DFT results

crystal; system; method; remark; oxygen-17 quadrupolar coupling C_Q [MHz]
low-density a-InGaZnO4 (ρ = 5.53 g/cm³); O atom (bonded to 1 In, 1 Ga and 2 Zn at 1.86 to 2.16 Å), melt-quench model no. 4, without defects; LAK on r2SCAN geometries; "such values missed their lab check; a learned potential made the glass"; 3.03